Calculated properties

compound; space group; case; theory; remark; result
tungsten silicide; I4/mmm; C bound to the W vacancy, C next to 5 Si; DFT-r2SCAN; -; "vibrational energy ħω of C in the fixed host (lowest of three modes) 69 meV; vibrational energy ħω of C in the fixed host (middle of three modes) 69 meV; vibrational energy ħω of C in the fixed host (highest of three modes) 92 meV"
ruthenia; P42/mnm; interstitial C (C_i) diffusion, at the highest saddle for diffusion along [001], C next to 2 O; DFT-r2SCAN; run without spin, though r2SCAN would give the crystal moments; "vibrational energy ħω of C in the fixed host (lower of two modes across the path) 112 meV; vibrational energy ħω of C in the fixed host (higher of two modes across the path) 155 meV"
hafnium(III) nitride; Fm-3m; interstitial C (C_i) diffusion, at rest C takes a site of N and pushes that atom out, at the highest saddle for diffusion in three dimensions, C next to 4 N and 4 Hf; DFT-r2SCAN; -; "vibrational energy ħω of C in the fixed host (lower of two modes across the path) 97 meV; vibrational energy ħω of C in the fixed host (higher of two modes across the path) 98 meV"
V2N; P-31m; interstitial C, another low site, C takes a site of N and pushes that atom out, C next to 6 V, host N displaced off the lattice sites, 0.02 Å from the nearest ideal N site; DFT-r2SCAN; -; "vibrational energy ħω of C in the fixed host (lowest of three modes) 81 meV; vibrational energy ħω of C in the fixed host (middle of three modes) 85 meV; vibrational energy ħω of C in the fixed host (highest of three modes) 87 meV"